Cl on O's site in amorphous InGaZnO4 of low density (5.53 g/cm³), at an O site originally bonded to Ga at 1.86 Å, Zn at 1.94 Å, In at 2.32 Å, In at 2.40 Å
functional: HSE06 (relaxed in HSE06)
remark: a learned potential made the glass; not checked against measurements; one site in one model; one of its charges may have a lower form; the ion has left its site, so it's more like an interstitial near a neutral vacancy; includes a lasting rearrangement of the glass; a lower form of another sort isn't counted
(−/+) level's depth below the conduction band minimum: -0.20 eV